Calculated properties

* amorphous Ga-Zn-O with Ga:Zn = 2:1, O atom (bonded to 3 Ga; 2.95 Å from the defect) at an O vacancy holding one H (charge -1; as H on metal; the missing O was bonded to 2 Ga and 1 Zn; nearest metals Ga at 1.8 Å, Ga at 1.9 Å, Ga at 3.1 Å, Ga at 3.1 Å and Zn at 3.3 Å): LAK on r2SCAN geometries (remark: such values missed their lab check; a learned potential made the glass; metals trap two of the electrons) ¹⁷O quadrupolar coupling constant C_Q 4.30 MHz
* amorphous phase of In-Ga-Zn-O with 5:1:6 cation stoichiometry, O atom (bonded to 3 In and 1 Zn; to 3 In without the defect; 2.72 Å from the defect) at an O vacancy with one H 2.5 Å away (charge -1; as H on metal; the missing O was bonded to 3 In; the metals nearest to the vacant site are In at 1.9 Å, In at 2.2 Å, In at 2.4 Å, In at 2.5 Å and Ga at 3.6 Å): DFT-r2SCAN (remark: such values missed their lab check; a learned potential made the glass; it may ionize in a larger cell; metals trap two of the electrons, and in HSE06 such forms are almost never as stable as charge +1; includes a lasting rearrangement of the glass) ¹⁷O quadrupolar coupling constant C_Q 1.86 MHz, electric-field-gradient (EFG) asymmetry η 0.82
* amorphous phase of In-Ga-Zn-O with 2:3:1 cation stoichiometry, O atom (bonded to 1 In and 2 Ga; to 2 In and 2 Ga without the defect; 3.36 Å from the defect) at an O vacancy (charge +2; the missing O was bonded to 2 In and 2 Ga; nearest metals Ga at 2.2 Å, In at 2.4 Å, In at 2.5 Å, Ga at 3.0 Å and Ga at 3.3 Å): DFT-r2SCAN (remark: such values missed their lab check; a learned potential made the glass) ¹⁷O quadrupolar coupling constant C_Q -2.67 MHz, electric-field-gradient (EFG) asymmetry η 0.45
* amorphous In-Ga-O with In:Ga = 1:5, O atom (bonded to 1 In and 2 Ga; to 1 In and 3 Ga without the defect; 2.66 Å from the defect) at an O vacancy holding one H (charge -1; as H on metal; the missing O was bonded to 3 Ga; nearest metals Ga at 2.0 Å, Ga at 2.2 Å, Ga at 2.2 Å, Ga at 3.4 Å and In at 3.5 Å): LAK on r2SCAN geometries (remark: such values missed their lab check; a learned potential made the glass; it may ionize in a larger cell; metals trap two of the electrons, and in HSE06 such forms are almost never as stable as charge +1) ¹⁷O quadrupolar coupling constant C_Q 5.82 MHz